{"compound": "OH-terminated amorphous SiO2 (4.1 OH nm⁻²)", "system": "tricarbonyl(trimethylenemethane)ruthenium adsorbed on a full inhibitor layer of benzotriazole (bound by benzotriazole + OH* → C6H4N3* + H2O; 2.1 per nm²), 1.45 nm² supercell, gas pressure 10 Pa", "method": "transition-state theory on HSE06-D3(BJ)//r²SCAN+rVV10", "remark": "not checked against measurements; one patch of a glass that a learned potential made; the slab has a lower form; with estimated vibrations", "log10 of the equilibrium fractional coverage by the intact molecule, ignoring reactions (250 °C)": -6.3}
{"compound": "amorphous Si3N4 with 4.3 NH2 and 4.3 NH per 100 Å² of surface", "system": "tris(cyclopentadienyl)lanthanum adsorbed, 1.16 nm² supercell, gas pressure 10 Pa", "method": "transition-state theory on r²SCAN+rVV10", "remark": "not checked against measurements; one patch of a glass that a learned potential made; the slab has a lower form", "log10 of the equilibrium fractional coverage by the intact molecule, ignoring reactions (250 °C)": -0.9}
{"compound": "Ru(0001) (clean surface)", "system": "(2,4-dimethylpentadienyl)(ethylcyclopentadienyl)ruthenium adsorbed on a full inhibitor layer of bis(dimethylamino)dimethylsilane (bound by SiMe2(NMe2)2 → SiC6H17N2* + ½ H2; 1.9 per nm²), 1.57 nm² supercell, gas pressure 10 Pa", "method": "transition-state theory on r²SCAN+rVV10", "remark": "not checked against measurements; with estimated vibrations", "log10 of the equilibrium fractional coverage by the intact molecule, ignoring reactions (250 °C)": -8.0}